Relaxed structures from a DFT study of CH3CHI adsorbed on Ru(0001) precovered with 0.6 cymene per nm²

They can include metastable forms and reference structures, such as a clean host or a free molecule. Learned potentials proposed many of the starting structures, and made any amorphous part.

A slab (C12H18IRu100), relaxed in rev-vdW-DF2 with the first 50 atoms held:
131
Lattice="13.5531 0 0 -6.7765 11.7373 0 0 0 25" pbc="T T F"
Ru 0 1.565 6
Ru 2.711 1.565 6
Ru 5.421 1.565 6
Ru 8.132 1.565 6
Ru 10.842 1.565 6
Ru -1.355 3.912 6
Ru 1.355 3.912 6
Ru 4.066 3.912 6
Ru 6.777 3.912 6
Ru 9.487 3.912 6
Ru -2.711 6.26 6
Ru 0 6.26 6
Ru 2.711 6.26 6
Ru 5.421 6.26 6
Ru 8.132 6.26 6
Ru -4.066 8.607 6
Ru -1.355 8.607 6
Ru 1.355 8.607 6
Ru 4.066 8.607 6
Ru 6.776 8.607 6
Ru -5.421 10.955 6
Ru -2.711 10.955 6
Ru 0 10.955 6
Ru 2.711 10.955 6
Ru 5.421 10.955 6
Ru 1.355 0.782 8.138
Ru 4.066 0.782 8.138
Ru 6.777 0.782 8.138
Ru 9.487 0.782 8.138
Ru 12.198 0.782 8.138
Ru 0 3.13 8.138
Ru 2.711 3.13 8.138
Ru 5.421 3.13 8.138
Ru 8.132 3.13 8.138
Ru 10.843 3.13 8.138
Ru -1.355 5.477 8.138
Ru 1.355 5.477 8.138
Ru 4.066 5.477 8.138
Ru 6.777 5.477 8.138
Ru 9.487 5.477 8.138
Ru -2.711 7.825 8.138
Ru 0 7.825 8.138
Ru 2.711 7.825 8.138
Ru 5.421 7.825 8.138
Ru 8.132 7.825 8.138
Ru -4.066 10.172 8.138
Ru -1.355 10.172 8.138
Ru 1.355 10.172 8.138
Ru 4.066 10.172 8.138
Ru 6.777 10.172 8.138
Ru 5.419 6.26 10.248
Ru 0 1.567 10.274
Ru 2.706 1.566 10.276
Ru 5.416 1.571 10.281
Ru 8.136 1.563 10.285
Ru 10.848 1.568 10.266
Ru -1.354 3.912 10.275
Ru 1.351 3.918 10.266
Ru 4.07 3.918 10.281
Ru 6.775 3.914 10.275
Ru 9.485 3.914 10.261
Ru -2.714 6.256 10.276
Ru -0.003 6.262 10.276
Ru 2.708 6.261 10.282
Ru 8.129 6.265 10.276
Ru -4.071 8.606 10.282
Ru -1.355 8.609 10.272
Ru 1.352 8.608 10.291
Ru 4.066 8.613 10.277
Ru 6.778 8.603 10.274
Ru -5.426 10.957 10.274
Ru -2.712 10.958 10.268
Ru -0.005 10.955 10.274
Ru 2.714 10.958 10.276
Ru 5.416 10.956 10.265
Ru 1.358 0.777 12.34
Ru 4.037 0.798 12.332
Ru 9.531 0.819 12.346
Ru 12.219 0.779 12.333
Ru 0 3.13 12.339
Ru 2.683 3.105 12.33
Ru 8.156 3.123 12.325
Ru 10.863 3.143 12.331
Ru -1.357 5.483 12.342
Ru 1.317 5.456 12.332
Ru 9.529 5.46 12.329
Ru -2.712 7.818 12.341
Ru -0.032 7.804 12.332
Ru -1.412 10.148 12.332
Ru -4.073 10.171 12.337
Ru 4.092 10.205 12.326
Ru 6.774 10.207 12.332
Ru 6.762 0.798 12.369
Ru 5.416 3.096 12.354
Ru 4.034 5.455 12.375
Ru 6.824 5.455 12.415
Ru 2.676 7.843 12.357
Ru 8.175 7.846 12.352
Ru 5.422 7.851 12.361
Ru 1.348 10.175 12.384
H 9.524 1.308 14.247
H 2.443 8.133 14.256
C 5.542 4.716 14.407
C 6.723 6.854 14.423
C 4.268 5.399 14.544
C 5.461 7.571 14.513
C 6.797 5.419 14.557
C 4.221 6.831 14.616
H 5.544 3.643 14.674
H 7.626 7.425 14.701
I 0.279 11.098 14.723
H 3.438 4.815 14.941
H 1.584 5.826 14.905
H 5.509 8.573 14.94
H 8.036 3.703 15.008
H 8.903 5.261 15.049
H 3.506 11.594 15.035
C 2.961 7.533 15.101
C 9.684 0.736 15.315
C 7.943 4.769 15.285
C 1.878 6.6 15.637
H 3.863 9.455 15.681
H 10.309 1.461 15.861
H 0.971 7.18 15.863
C 8.43 0.459 15.954
C 3.262 8.646 16.117
H 7.863 1.269 16.427
H 7.786 4.826 16.379
H 2.324 9.093 16.474
H 2.211 6.101 16.561
H 3.804 8.235 16.983

A slab (C12H18IRu100), relaxed in rev-vdW-DF2 with the first 50 atoms held:
131
Lattice="13.5531 0 0 -6.7765 11.7373 0 0 0 25" pbc="T T F"
Ru 0 1.565 6
Ru 2.711 1.565 6
Ru 5.421 1.565 6
Ru 8.132 1.565 6
Ru 10.842 1.565 6
Ru -1.355 3.912 6
Ru 1.355 3.912 6
Ru 4.066 3.912 6
Ru 6.777 3.912 6
Ru 9.487 3.912 6
Ru -2.711 6.26 6
Ru 0 6.26 6
Ru 2.711 6.26 6
Ru 5.421 6.26 6
Ru 8.132 6.26 6
Ru -4.066 8.607 6
Ru -1.355 8.607 6
Ru 1.355 8.607 6
Ru 4.066 8.607 6
Ru 6.776 8.607 6
Ru -5.421 10.955 6
Ru -2.711 10.955 6
Ru 0 10.955 6
Ru 2.711 10.955 6
Ru 5.421 10.955 6
Ru 1.355 0.782 8.138
Ru 4.066 0.782 8.138
Ru 6.777 0.782 8.138
Ru 9.487 0.782 8.138
Ru 12.198 0.782 8.138
Ru 0 3.13 8.138
Ru 2.711 3.13 8.138
Ru 5.421 3.13 8.138
Ru 8.132 3.13 8.138
Ru 10.843 3.13 8.138
Ru -1.355 5.477 8.138
Ru 1.355 5.477 8.138
Ru 4.066 5.477 8.138
Ru 6.777 5.477 8.138
Ru 9.487 5.477 8.138
Ru -2.711 7.825 8.138
Ru 0 7.825 8.138
Ru 2.711 7.825 8.138
Ru 5.421 7.825 8.138
Ru 8.132 7.825 8.138
Ru -4.066 10.172 8.138
Ru -1.355 10.172 8.138
Ru 1.355 10.172 8.138
Ru 4.066 10.172 8.138
Ru 6.777 10.172 8.138
Ru 5.419 6.26 10.248
Ru 0 1.567 10.274
Ru 2.706 1.566 10.276
Ru 5.416 1.572 10.281
Ru 8.136 1.563 10.285
Ru 10.848 1.568 10.267
Ru -1.354 3.912 10.275
Ru 1.351 3.918 10.266
Ru 4.07 3.918 10.281
Ru 6.775 3.914 10.275
Ru 9.485 3.914 10.261
Ru -2.714 6.256 10.276
Ru -0.003 6.262 10.276
Ru 2.708 6.261 10.282
Ru 8.129 6.265 10.275
Ru -4.071 8.607 10.282
Ru -1.355 8.609 10.272
Ru 1.352 8.608 10.292
Ru 4.066 8.613 10.277
Ru 6.778 8.603 10.275
Ru -5.426 10.957 10.274
Ru -2.712 10.958 10.267
Ru -0.005 10.955 10.274
Ru 2.715 10.959 10.276
Ru 5.416 10.956 10.265
Ru 1.358 0.777 12.34
Ru 4.036 0.798 12.332
Ru 9.53 0.82 12.346
Ru 12.219 0.78 12.333
Ru 0 3.131 12.339
Ru 2.683 3.106 12.331
Ru 8.155 3.123 12.324
Ru 10.863 3.144 12.331
Ru -1.356 5.484 12.342
Ru 1.317 5.456 12.332
Ru 9.529 5.46 12.328
Ru -2.712 7.818 12.341
Ru -0.032 7.804 12.332
Ru -1.412 10.148 12.332
Ru -4.073 10.171 12.337
Ru 4.092 10.206 12.326
Ru 6.774 10.208 12.332
Ru 6.761 0.799 12.368
Ru 5.415 3.097 12.354
Ru 4.034 5.456 12.374
Ru 6.824 5.455 12.415
Ru 2.677 7.843 12.357
Ru 8.175 7.846 12.352
Ru 5.423 7.853 12.362
Ru 1.348 10.176 12.385
H 9.505 1.342 14.242
H 2.435 8.134 14.249
C 5.534 4.723 14.408
C 6.732 6.852 14.422
C 4.265 5.416 14.542
C 5.475 7.578 14.515
C 6.794 5.417 14.557
C 4.23 6.849 14.616
H 5.527 3.651 14.674
H 7.638 7.416 14.699
I 0.277 11.104 14.721
H 3.431 4.839 14.941
H 5.532 8.58 14.941
H 8.02 3.692 15.005
H 8.899 5.243 15.049
H 1.59 5.856 14.958
H 3.504 11.643 15.041
C 2.975 7.561 15.1
C 9.667 0.777 15.313
C 7.936 4.758 15.284
H 3.874 9.502 15.605
C 1.902 6.637 15.674
C 8.414 0.486 15.948
H 10.279 1.513 15.859
H 1.003 7.222 15.914
C 3.286 8.703 16.078
H 7.837 1.288 16.423
H 7.779 4.814 16.378
H 2.352 9.155 16.438
H 2.257 6.15 16.596
H 3.846 8.323 16.947

A slab (C12H18IRu100), relaxed in rev-vdW-DF2 with the first 50 atoms held:
131
Lattice="13.5531 0 0 -6.7765 11.7373 0 0 0 25" pbc="T T F"
Ru 0 1.565 6
Ru 2.711 1.565 6
Ru 5.421 1.565 6
Ru 8.132 1.565 6
Ru 10.842 1.565 6
Ru -1.355 3.912 6
Ru 1.355 3.912 6
Ru 4.066 3.912 6
Ru 6.777 3.912 6
Ru 9.487 3.912 6
Ru -2.711 6.26 6
Ru 0 6.26 6
Ru 2.711 6.26 6
Ru 5.421 6.26 6
Ru 8.132 6.26 6
Ru -4.066 8.607 6
Ru -1.355 8.607 6
Ru 1.355 8.607 6
Ru 4.066 8.607 6
Ru 6.776 8.607 6
Ru -5.421 10.955 6
Ru -2.711 10.955 6
Ru 0 10.955 6
Ru 2.711 10.955 6
Ru 5.421 10.955 6
Ru 1.355 0.782 8.138
Ru 4.066 0.782 8.138
Ru 6.777 0.782 8.138
Ru 9.487 0.782 8.138
Ru 12.198 0.782 8.138
Ru 0 3.13 8.138
Ru 2.711 3.13 8.138
Ru 5.421 3.13 8.138
Ru 8.132 3.13 8.138
Ru 10.843 3.13 8.138
Ru -1.355 5.477 8.138
Ru 1.355 5.477 8.138
Ru 4.066 5.477 8.138
Ru 6.777 5.477 8.138
Ru 9.487 5.477 8.138
Ru -2.711 7.825 8.138
Ru 0 7.825 8.138
Ru 2.711 7.825 8.138
Ru 5.421 7.825 8.138
Ru 8.132 7.825 8.138
Ru -4.066 10.172 8.138
Ru -1.355 10.172 8.138
Ru 1.355 10.172 8.138
Ru 4.066 10.172 8.138
Ru 6.777 10.172 8.138
Ru -1.357 3.913 10.248
Ru -0.003 1.565 10.272
Ru 2.708 1.563 10.264
Ru 5.423 1.565 10.273
Ru 8.128 1.573 10.272
Ru 10.847 1.568 10.279
Ru 1.349 3.912 10.272
Ru 4.067 3.912 10.28
Ru 6.78 3.911 10.289
Ru 9.485 3.91 10.277
Ru -2.708 6.262 10.277
Ru -0.005 6.256 10.277
Ru 2.709 6.26 10.277
Ru 5.415 6.251 10.27
Ru 8.129 6.268 10.294
Ru -4.064 8.61 10.273
Ru -1.359 8.609 10.268
Ru 1.349 8.609 10.277
Ru 4.056 8.618 10.272
Ru 6.772 8.614 10.274
Ru -5.419 10.961 10.27
Ru -2.706 10.954 10.274
Ru 0 10.957 10.273
Ru 2.706 10.958 10.277
Ru 5.424 10.957 10.288
Ru 1.39 0.753 12.329
Ru 4.071 0.783 12.336
Ru 6.779 0.784 12.342
Ru 9.458 0.759 12.333
Ru 2.752 3.111 12.327
Ru 5.417 3.11 12.341
Ru 8.105 3.099 12.337
Ru 4.026 5.439 12.341
Ru 2.674 7.834 12.328
Ru 5.38 7.831 12.337
Ru -2.699 7.868 12.331
Ru 0.004 7.857 12.332
Ru 8.162 7.852 12.326
Ru -4.039 10.19 12.325
Ru -1.356 10.17 12.34
Ru 1.362 10.172 12.341
Ru 4.049 10.195 12.337
Ru 12.199 0.742 12.355
Ru 0.049 3.1 12.418
Ru 10.818 3.11 12.366
Ru -1.353 5.508 12.367
Ru 1.395 5.495 12.35
Ru 6.764 5.46 12.378
Ru 9.46 5.497 12.355
Ru 6.78 10.175 12.363
H 9.177 5.692 14.27
H 6.927 9.6 14.348
C -1.215 2.414 14.403
C 0.019 4.521 14.408
C 11.078 3.131 14.524
C -1.223 5.269 14.526
H 8.338 8.491 14.537
C 0.056 3.085 14.556
C -2.477 4.568 14.622
H 12.31 1.343 14.673
H 0.939 5.069 14.678
I 5.702 6.581 14.708
H 10.24 2.572 14.939
H -1.146 6.274 14.939
H 1.261 1.347 15.024
H 2.158 2.886 15.044
C 9.839 5.294 15.132
C 7.537 8.97 15.163
C 1.189 2.417 15.288
H 8.456 3.59 15.284
H -2.895 7.327 15.302
H -5.536 9.737 15.793
C 8.881 4.39 15.912
C -3.389 6.564 15.925
C 6.747 8.034 15.91
H 8.042 4.989 16.292
H 9.231 6.999 16.311
H 1.036 2.492 16.381
H 6.049 8.382 16.679
H 9.394 3.932 16.773
H -2.734 6.328 16.779
